Simulation summary

GeCl4-adsorbed hydroxylated α-Al2O3 (0001) surface, 15.3 bridging OH groups/nm², coverage 0.73 per nm², intact by r2SCAN+rVV10 (remark: not checked against measurements) => adsorption energy, defined as E(adsorbate/surface) − E(surface) − E(free adsorbate) -0.49 eV
SiMe4 adsorbed on α-quartz SiO2(0001) with 9.7 geminal silanols per nm², coverage 0.70 per nm², intact by ωB97M-V//r2SCAN+rVV10 (remark: the same calculation in r2SCAN+rVV10 missed its lab check) => adsorption energy, defined as E(adsorbate/surface) − E(surface) − E(free adsorbate) -0.37 eV